Calculated properties

formula, space group, case, theory, remark, formation energy [eV per atom]
Mg2Zn2SiGeO8, #44, -, PBEsol+D3(BJ), doubtful: it includes the strain energy of another functional's geometry, -2.23
W2MoCrN4, #8, -, r2SCAN, doubtful: it includes the strain energy of another functional's geometry, -0.38
HfSn2S5Se, #8, "sheet, number of layers: 1", PBE+D3(BJ), -, -0.75
ReMo3S5Se3, #6, -, BLYP, doubtful: it includes the strain energy of another functional's geometry, -0.53